r²SCAN predicts that the N-for-Si substitution in the near-interface region of SiO2 on polar-oriented 4H-SiC (interface 2: SiO2 on C-face 4H-SiC(000-1), depth in SiC: 0.6 Å, nearest neighbors of site: 4 C) (remark: one site in one model; one charge is only metastable; includes a wider rearrangement of the stack; the same calculation in HSE06 missed its lab check) has an ε(-1/-2) − E_VBM, 4H-SiC of 3.80 eV, an ε(-1/-3) − E_VBM, 4H-SiC of 3.73 eV and an ε(-2/-3) − E_VBM, 4H-SiC of 3.66 eV.